Q: What does DD-RSH-CAM give for a substitutional Bi impurity at the Al site in Al₈SbAs₇ (F4̄3m) (ordered-alloy host, Wyckoff position 16e, coordinated by 4 As atoms (mean bond length 2.48 Å))?
A: The emission width at 300 K (electron capture at charge +1) is 0.22 eV.

Task: estimate the DD-RSH-CAM result for Be on Mg's site in MgAl2O4 spinel (Fd-3m).
Answer: emission width at 300 K (electron capture at charge +1) 0.94 eV

Task: estimate the hybrid DFT (HSE06) result for Nb<sub>Al</sub> in luzonite AlGa<sub>3</sub>As<sub>4</sub> (ordered alloy).
Answer: emission width at 300 K (electron capture at charge +1) 0.19 eV

Task: estimate the DD-RSH-CAM result for Sc<sub>Li</sub> in ferroelectric NbLiO<sub>3</sub>.
Answer: emission width at 300 K (hole capture at charge +1) 0.68 eV